Simulation summary

amorphous HfO2 with 6.7 OH groups/nm², surface O atom (bonded to 2 H and Hf; donating an H bond to F, donating an H bond to O; 1.2 Å below the adsorbate-free surface's top heavy atom) beside intact adsorbed BF3, surface concentration Γ = 0.84 nm⁻²; HSE06 ΔSCF on r2SCAN+rVV10 geometries (remark: its lab check passed, but had no case like this; one small patch, and a learned potential made the glass; a bond of the surface opens); E_B(O 1s) (adsorbate-free surface E_vac = 0, calibrated to one experimental line) 537.90 eV; XPS chemical shift of O 1s from the substrate component 3.55 eV
silicon (100) surface (2×1) whose dimers each carry one hydrogen atom and one OH group, with all the groups on the same side of the row, surface O atom (bonded to 2 Si; 1.4 Å below the adsorbate-free surface's top heavy atom) beside reacted H2O2 (split into 2 × OH (on Si)), surface concentration Γ = 0.85 nm⁻²; HSE06 ΔSCF on r2SCAN+rVV10 geometries (remark: other products may be lower); E_B(O 1s) (adsorbate-free surface E_vac = 0, calibrated to one experimental line) 535.70 eV